First-principles data

r2SCAN predicts that the (30-1) surface of Cd2Ge2As3P in C2 has a surface energy σ of 0.6 J m-2.